Computed values

Crystal, Space group, Method, Calculated TASK lowest direct band gap minus fundamental band gap [eV]
Ga2GeTe3, R3m, TASK, 0.45
CaSi2O5, Pbam, TASK, 0.01